Calculated properties

Formula & Symmetry & Case & Functional & Result \\
\hline
InSb-IV & No. 63 & +1.2% uniaxial strain parallel to [001] & DFT (PBEsol) & d$_{max}$ from In to its first coordination shell 3.555 angstrom; average lateral strain -0.193 % \\
In$_{3}$Al$_{2}$P$_{4}$Sb & No. 44 & +1.6% uniaxial strain parallel to [100] & hybrid DFT (HSE06) & d$_{max}$ from In to its first coordination shell 2.758 angstrom; average lateral strain -0.429 % \\
CaCuIn$_{2}$ & No. 63 & - & DFT (r2SCAN) & d$_{max}$ from In to its first coordination shell 3.497 angstrom \\
InAl$_{2}$NP$_{2}$ & No. 44 & under 2 GPa pressure & DFT (r2SCAN) & d$_{max}$ from In to its first coordination shell 2.518 angstrom; volume strain ε$_{V}$ -1.832 % \\
InGa$_{2}$AlAs$_{4}$ & No. 25 & - & hybrid DFT (HSE06) & d$_{max}$ from In to its first coordination shell 2.610 angstrom \\
In$_{5}$GaP$_{4}$Sb$_{2}$ & No. 21 & - & hybrid DFT (HSE06) & d$_{max}$ from In to its first coordination shell 2.770 angstrom \\
In$_{3}$AlP$_{3}$Sb & No. 25 & - & hybrid DFT (HSE06) & d$_{max}$ from In to its first coordination shell 2.777 angstrom \\
SrIn2O4 & Pnma & -1.2% uniaxial strain along [001] & DFT (r2SCAN) & d$_{max}$ from In to its first coordination shell 2.254 angstrom \\
MgCu$_{2}$In$_{2}$S$_{5}$ & No. 8 & (010) plane strained biaxially by +4.5% & DFT (r2SCAN) & d$_{max}$ from In to its first coordination shell 2.580 angstrom; strain perpendicular to the (010) plane -3.132 % \\
CdInGaSe$_{2}$Te$_{2}$ & No. 5 & under 1 GPa pressure & DFT (r2SCAN) & d$_{max}$ from In to its first coordination shell 2.784 angstrom; volume strain ε$_{V}$ -2.995 % \\
Cr$_{2}$InB$_{2}$ & No. 65 & +1.5% uniaxial strain parallel to [010] & DFT (r2SCAN) & d$_{max}$ from In to its first coordination shell 2.928 angstrom; average lateral strain -0.339 % \\
In$_{6}$PSb$_{5}$ & No. 21 & under 0.5 GPa pressure & DFT (r2SCAN) & d$_{max}$ from In to its first coordination shell 2.837 angstrom; volume strain ε$_{V}$ -1.034 % \\
In$_{4}$PAsSb$_{2}$ & No. 25 & under 3 GPa pressure & DFT (r2SCAN) & d$_{max}$ from In to its first coordination shell 2.756 angstrom; volume strain ε$_{V}$ -4.987 % \\
Ga$_{2}$InAsSb$_{2}$ & No. 44 & +4.5% uniaxial strain parallel to [001] & DFT (r2SCAN) & d$_{max}$ from In to its first coordination shell 2.816 angstrom; average lateral strain -1.318 % \\